| Formula | System | Method | Remark | Gallium-71 quadrupolar coupling C_Q [MHz] |
|---|---|---|---|---|
| reduced-density amorphous InGaZnO4 (ρ = 5.24 g cm⁻³) | Ga atom (bonded to 4 O; 2.34 Å from the defect) at interstitial H (charge +1; as a hydroxyl; nearest metals Ga at 2.3 Å, Zn at 2.5 Å, In at 2.6 Å, Ga at 2.8 Å and Zn at 3.4 Å) | HSE06 on r2SCAN geometries | such values missed their lab check; a learned potential made the glass; includes a lasting rearrangement of the glass | -12.5 |